{"compound": "Gd2Zn", "space_group": "No. 139", "system": "(103) slab, slab: large", "method": "RPBE", "adsorption energy of Cl by RPBE [eV]": -2.70, "adsorption energy of OH by RPBE [eV]": -2.21, "adsorption energy of Cl less that of OH by RPBE [eV]": -0.487}